First-principles data

Task: estimate the DFT-PBEsol result for BaGa2Si2O8 (C2/c).
Answer: theoretical band gap 4.1 eV